Calculated properties

compound & system & functional & remark & Arrhenius E$_a$ of the reaction from the adsorbed state at 250 °C [eV] & log10 k$_{fwd}$ (k$_{fwd}$ in s⁻¹, adsorbed reactant) at 250 °C & log10 k$_r$ (reverse reaction, k$_r$ in s⁻¹) at 250 °C & E$_A$ (Arrhenius) for volatile product desorption at 250 °C [eV] & log10 of the desorption rate constant of the gaseous product in s⁻¹ at 250 °C & decadic logarithm of the reaction probability per incident molecule at 250 °C \\
\hline
OH-terminated amorphous SiO$_2$ (4.1 OH nm⁻²) & reaction Ru(chd)(CO)3 → Ru(chd)(CO)2* + CO (Ru(chd)(CO)3 = tricarbonyl(1,3-cyclohexadiene)ruthenium) at a full inhibitor layer of bis(dimethylamino)dimethylsilane (bound by SiMe2(NMe2)2 + H* → SiC4H12N* + C2H7N; 2.1 per nm²), less one molecule per cell,, 10 Pa gas pressure, 1.45 nm² cell & transition-state theory on HSE06-D3(BJ)//r²SCAN+rVV10 & not checked against measurements; one patch of a glass that a learned potential made; the reference layer relaxed to a lower form; the slab has a lower form; with estimated vibrations & 1.58 & -0.7 & 10.9 & 0.24 & 11.1 & -12.8 \\